Simulation summary

Formula, Symmetry, System, Functional, Result
ScSb3Se3Te3, Pm, -, HSE, calculated Eg 0.79 eV
Y3Ru2Au, P4/mmm, -, r2SCAN+rVV10, E_form -0.56 eV per atom
BeHgS2, R3m, -, TASK, average electron effective mass 0.22 m_0
LiIrBi2O6, R3, "(11-20)-plane biaxial strain: -3.6%, cell clamped out of plane", PET-OMat-S (machine-learned potential), strain energy Es 16.41 meV/atom; mean biaxial stress (tension positive) -6.089 GPa